Computed values

## rhombohedral NaRhSe2 (space group R-3m, rhombohedral), (11-20) face, thickness t = 9.4 Å
SCAN results
E_vac − E_CBM: 4.35 eV

## NiAu5Cu6 (space group Cmmm), (010) surface, 11.7 Å film
HISS results
calculated band gap: 0.00 eV

## rhombohedral ordered Mg0.2Cd0.2Hg0.6S (space group R3m, rhombohedral)
PET-OMAD-S (machine-learned potential) results
lowest zone-centre optic mode frequency (negative when imaginary): 19.65 1/cm

## hexagonal Al3Ge2MnY3 (space group P-62m, hexagonal), (10-10) face, thickness t = 17.9 Å
HISS results
remark: not the ground state; doubtful
E_vac − EF: 2.89 eV

## tetragonal IrNbTa2 (space group P42/mmc, tetragonal)
LDA results
DOS within ~0.4 eV of EF: 0.657 states/eV per atom

## MgBe2Te3 (space group Cc), Ga substituting for Be (site 1 of 2), 1 in 12
r²SCAN results
total magnetic moment per cell: 1 μB
maximum local spin moment: 0.239 μB

## L12 NbRh3, (111) face, thickness t = 6.7 Å
HSE06 results
remark: doubtful: it includes the strain energy of another functional's geometry
surface energy σ: 2.69 J/m^2

## orthorhombic Al5AsNP3 (space group Imm2, orthorhombic), (100) face, thickness t = 5.6 Å
rMS-RPBEl results
E_vac − E_CBM: 4.93 eV

## orthorhombic Au5Cu (space group Amm2, orthorhombic)
HSE06 results
DOS within ~0.2 eV of EF: 0.249 states/eV per atom

## CoAg2Cu2 (space group I4/mmm), (001) surface, 9.0 Å film
GGA-PBEsol results
E_vac − EF: 4.55 eV

## tetragonal GeIr2La (space group I41/amd, tetragonal)
optB88-vdW results
DOS within ~0.4 eV of EF: 0.419 states/eV per atom

## rhombohedral ordered InP0.75As0.25 (space group R3m, rhombohedral), (11-20) face, thickness t = 10.5 Å
MACE-MPA-0+D3(BJ) (machine-learned potential) results
surface energy σ: 0.74 J/m^2

## In2S2Se, neutral Se-site vacancy (VSe) in a sheet, 35-atom host supercell, chemical potentials taken from the elemental phases
LDA results
formation enthalpy: 1.40 eV

## PbAl2TiO6 (space group C2/c), neutral H interstitial, 40-atom cell, from the pure elements
GGA-PBEsol results
formation enthalpy: 1.29 eV

## tetragonal PdRh2Sb (space group I4/mmm, tetragonal), substitutional Ni impurity at the Rh site (NiRh), sublattice concentration 1/16
r²SCAN results
DOS within ~0.4 eV of EF: 0.874 states/eV per atom

## tetragonal ordered Cd0.5Hg0.5S (space group I-42d, tetragonal), (110) face, thickness t = 6.2 Å
r2SCAN+SOC results
E_vac − E_CBM: 4.29 eV